Calculated properties

Calculations on ScInN2 [R3m] with TASK yield a hole eff. mass (directional harmonic avg.) of 0.937 m_0.
With LAK, we obtain for ZrAuAl [F-43m] a hole eff. mass (directional harmonic avg.) of 0.340 m_0.
With r2SCAN, we obtain for CaPb2Te3 [Immm, orthorhombic] a hole eff. mass (directional harmonic avg.) of 0.183 m_0.
With rev-vdW-DF2, we obtain for InAl3AsSb3 [Amm2] (remark: doubtful: the gap is so narrow that the bands may be inverted) a hole eff. mass (directional harmonic avg.) of 0.091 m_0.
With r2SCAN, we obtain for HgBeC4N4S4 [I-4] a hole eff. mass (directional harmonic avg.) of 2.910 m_0.
Calculations on TlCdInBr6 [P312, trigonal] with r2SCAN yield a hole eff. mass (directional harmonic avg.) of 0.760 m_0.
Calculations on CsK3Zn2Se4 [Cm, monoclinic] with PBEsol (remark: doubtful) yield a hole eff. mass (directional harmonic avg.) of 1.457 m_0.
With vdW-DF3-opt1, we obtain for TiRuAl2 [F-43m, cubic] a hole eff. mass (directional harmonic avg.) of 0.591 m_0.
Calculations on Na2YBiSe4 [P2/m, monoclinic] with PBEsol yield a hole eff. mass (directional harmonic avg.) of 0.437 m_0, a VRH shear modulus G of 23.92 GPa, a Young's modulus E in the Hill approximation of 59.63 GPa, a VRH Poisson's ratio of 0.246 and a polycrystalline longitudinal elastic wave velocity vl of 3.652 km s⁻¹.
Calculations on Cs2K2ZnAs2 [R-3m, rhombohedral] with PBEsol yield a hole eff. mass (directional harmonic avg.) of 1.563 m_0, a VRH shear modulus G of 7.25 GPa, a Young's modulus E in the Hill approximation of 18.52 GPa, a second-order elastic constant C11 of 24.65 GPa and a second-order elastic constant C12 of 10.29 GPa.
Calculations on BeGa2Te3Se [P1, triclinic] with PBEsol yield a hole eff. mass (directional harmonic avg.) of 0.232 m_0, a VRH shear modulus G of 25.83 GPa, a Young's modulus E in the Hill approximation of 63.87 GPa, a highest Γ-point phonon frequency of the simulation cell of 476.0 cm-1, a VRH Poisson's ratio of 0.236 and a polycrystalline longitudinal elastic wave velocity vl of 3.689 km s⁻¹.
With LMBJ, we obtain for BeCdSn2P4 [I-4, tetragonal] a hole eff. mass (directional harmonic avg.) of 0.267 m_0.